Calculated properties

Q: What does r²SCAN+SOC give for Mn4ZrP2 [P4_2/mnm, no. 136]?
A: The MCA constant is 0.73 MJ/m³ and the magnetocrystalline anisotropy (MCA) is 0.11 meV per magnetic atom.

Q: What does DFT (r2SCAN) give for Al3CuIr2Hf3 [P-62m, no. 189]?
A: The zz component of the Hf electric-field-gradient tensor in its principal axis system is 21.3 ×10²¹ V/m², the EFG asymmetry parameter η at the Hf site is 0.18, the unsigned quadrupole coupling constant (QCC) of Hf is 1734 MHz, the highest pure quadrupole resonance frequency of hafnium is 370 MHz, the zz component of the Ir electric-field-gradient tensor in its principal axis system is 41.4 ×10²¹ V/m² and the EFG asymmetry parameter η at the Ir site is 0.00.

Task: estimate the hybrid DFT (HSE06) result for the Cr(Si) defect in non-crystalline O0.6667Hf0.1667Si0.1667 (remark: this method failed its lab check; a learned potential made the glass).
Answer: σ of ε(+2/+1) − E_VBM over sites 0.50 eV, σ of ε(+1/0) − E_VBM over sites 0.32 eV, σ of ε(0/-1) − E_VBM over sites 0.29 eV and σ of ε(-1/-2) − E_VBM over sites 0.31 eV

Task: estimate the HSE06+SOC result for negative charge carriers (e⁻) in lanthanum scandate [R-3c, no. 167].
Answer: maximum S²σ/τ at 300 K for abs(S) ≥ 100 μV/K 4.3 ×10¹⁰ W/(m K² s)

Task: estimate the DFT (r2SCAN) result for a-B7Fe69Ni11Zr13 (remark: a learned potential made the glass; the density missed its lab check).
Answer: mean coordination by solid-angle shells 12.300 and mean bond length by solid-angle shells 2.618 Å

Q: What does r²SCAN+rVV10 give for an AuSn(10-11) [P6_3/mmc]/SnSe(100) [Pnma] junction?
A: The interface dipole potential step ΔV is 0.23 eV.

Q: What does r²SCAN+rVV10 give for YbEu2N2 [P-3m1, no. 164]?
A: The local magnetic moment on Yb is -0.59 μ_B and the local magnetic moment on N is -0.12 μ_B.

Q: What does DFT (r2SCAN) give for AuPd2Ni3Se8 [R3m, no. 160]?
A: The zz component of the Au electric-field-gradient tensor in its principal axis system is -8.63 ×10²¹ V/m², the EFG asymmetry parameter η at the Au site is 0.00, the unsigned quadrupole coupling constant (QCC) of Au is 114 MHz and the highest pure quadrupole resonance frequency of gold is 57.1 MHz.

Q: What does hybrid DFT (HSE06) give for the As 3d5/2 level in ordered InSb0.75As0.25 [P-43m, no. 215]?
A: The Fermi-referenced E_B is 40.17 eV.

Q: What does DFT (r2SCAN) give for 8H-SiC [P63mc]?
A: The F_vib including zero-point energy at 1000 K is -50 meV/atom.

Task: estimate the r²SCAN+SOC result for ZrFeCoP2 [I-4m2].
Answer: MCA constant -0.079 MJ/m³ and magnetocrystalline anisotropy (MCA) -0.031 meV per magnetic atom

Task: estimate the DFT (PBEsol) result for Al2Ga2Eu [I4/mmm, no. 139].
Answer: current spin polarization (majority spin positive) 8 %